tetragonal Ru3Cu2Al5 in #123 / MACE-MPA-0 (machine-learned potential) / arithmetic mean of the Voigt and Reuss shear moduli: 87.17 GPa / Hill Young's modulus E_H: 220.6 GPa / single-crystal elastic constant C11: 276.3 GPa / single-crystal elastic constant C12: 101.2 GPa / single-crystal elastic constant C13: 106.8 GPa / single-crystal elastic constant C33: 232.7 GPa